Simulation summary

We ran r2SCAN ΔSCF on a Hf atom (bonded to 5 O at 2.03 to 2.24 Å; 2.9 Å into the orthorhombic Hf0.5Zr0.5O2 from the electrode's outer plane that the polarization points away from) in a stack of TiN(111)–Hf0.5Zr0.5O2–TiN(111) sandwich structure with Hf0.5Zr0.5O2 in the orthorhombic phase (remark: atoms' shifts narrowly missed their lab check; one small model of the interface; the stack's own moments are left out; a final state screened by an electron from the metal, up to 1 eV under the poorly screened one; the oxide's binding energies are probably too high) and found that its ΔE_B(Hf 4f) relative to HfF4 vapor (solid referred to the Fermi level, vapor to the vacuum level) is -9.04 eV. We ran RPBE on interstitial fluorine (F_i) diffusion in cubic Ni (No. 225) (FM, at the highest saddle point for 3D diffusion, F coordinated by 6 Ni) and found that its Bader charge on F is -0.73 e, its F Bader volume is 7.8 Å3, its atomic magnetic moment of fluorine is 0.08 μB and its total magnetic moment difference M_defect − M_perfect is 0.1 μB. When the band of the scissor of NH2 bonded to Si (3 modes per cell) at the reacting site before the step N-H* + SiMe3(NMe2) → N-SiMe3* + HNMe2 on Si(100)-(2×1) with coadsorbed NH2 and H (one pair per dimer, all NH2 along one edge of the dimer row) (in-plane cell area of 1.2 nm²) is calculated with DFT (PBEsol) (remark: not checked against measurements), the IR intensity per cell with the field normal to the surface is 30 km/mol. We ran PBEsol on rescaled r2SCAN geometries on a freestanding 1.07-nm-diameter nanowire oriented along the [0001] direction of hexagonal TaN (No. 187) (24-atom Ta12N12 repeat unit, axial transport at 300 K) (remark: not checked against measurements; functionals differ widely on its moments) and found that its ballistic conductance at E − E_F = -0.2 eV is 8.81 G₀, its ballistic conductance at E − E_F = -0.1 eV is 9.67 G₀, its ballistic conductance at E − E_F = +0.1 eV is 9.55 G₀ and its ballistic conductance at E − E_F = +0.2 eV is 8.59 G₀. When SiC (F-43m) (in shear on (111) along [11-2], other stresses relaxed) is calculated with r2SCAN meta-GGA, the bond distance r_Si–C (bond with the largest elongation, shear strain 0%) is 1.886 Å, the bond distance r_Si–C (bond with the largest elongation, shear strain 1.4%) is 1.886 Å, the bond distance r_Si–C (bond with the largest elongation, shear strain 3.5%) is 1.887 Å, the bond distance r_Si–C (bond with the largest elongation, shear strain 7%) is 1.890 Å, the bond distance r_Si–C (bond with the largest elongation, shear strain 10.5%) is 1.894 Å and the bond distance r_Si–C (bond with the largest elongation, shear strain 14%) is 1.900 Å. We ran r2SCAN-D4//ωB97X-D3(BJ) on the gas-phase ion-pair formation e⁻ + GeMe2(OH)2 → GeMe(OH)2⁺ + CH3⁻ + e⁻ (remark: not checked against measurements) and found that its thermochemical threshold at 0 K is 10.28 eV. We ran r2SCAN + Boltzmann transport with a constant mean free path on orthorhombic In4PtSr (No. 63) (geometry optimized at the r²SCAN level, axis convention a < c < b) (remark: not checked against measurements) and found that its orbital MR (B ⊥ I, Bλ = 100 T nm, three-axis average) is 3.4 %, its orbital MR (B ⊥ I, Bλ = 1000 T nm, three-axis average) is 63 %, its three-axis-averaged longitudinal orbital magnetoresistance at Bλ = 100 T·nm is 1.2 % and its three-axis-averaged longitudinal orbital magnetoresistance at Bλ = 1000 T·nm is 19 %. We ran r2SCAN+rVV10 on yttrium-doped wurtzite Al0.67Sc0.33N (16.7% of cation sites) (zero external stress, single Al24Sc16Y8N48 SQS cell, concerted ferroelectric switching via layered hexagonal geometry) and found that its saddle-point volume per cation site is 24.27 Å3, its axial ratio c/a of the saddle-point configuration is 1.268 and its computed band gap (at the transition state) is 1.4 eV. We ran r2SCAN+rVV10 on BuPO3H2 adsorbed on dried amorphous SiO2, with strained, exposed Si and 1.4 free OH per nm² (adsorbed without dissociation, 0.69/nm²) (remark: one small patch, and a learned potential made the glass; the surface is metastable, as it has a lower form; at best metastable, as a reacted form is lower in r2SCAN+rVV10) and found that its net atoms-in-molecules (Bader) charge on the adsorbate is -0.02 e and its VL shift upon adsorption is -0.81 eV. We ran optB88-vdW//rev-vdW-DF2 on the reaction Sc(CH3NC(CH3)NCH2)Cp2* → ScCp2* + CH3NC(CH3)NCH2* on Al/Sc-terminated Al3Sc(111) (remark: this method puts whole depositions too far uphill) and found that its reaction energy relative to isolated adsorbed species, without coadsorbate interactions is -0.31 eV. We ran DFT-LDA on ZrO2 in the polar orthorhombic Pca2_1 phase (film orientation (111), biaxial strain -2%, switching mode uniform, path via tetragonal) (remark: the same calculation in r2SCAN+rVV10 missed its lab check; real films switch at far lower fields) and found that its intrinsic coercive field for forward switching, from the steepest slope of the energy path is 9.4 MV/cm and its theoretical intrinsic coercivity from the steepest slope of the polarization-reversal path, backward is 9.4 MV/cm. We ran r2SCAN+rVV10 on a slab model of the tetragonal HfO2 (112) surface (P42/nmc, free-standing, 8 cation layers) (hkl in the 3.6 × 3.6 × 5.2 Å cell setting, 2 H2O/36 Å² adsorbed on each face) (remark: the same calculation in HSE06 missed its lab check; it may have no barrier to the lower form; sensitive to the arrangement of H; only metastable; the k-mesh can miss a band edge) and found that its mean bulk-based ionization potential (IP) of the top and bottom surfaces is 6.50 eV.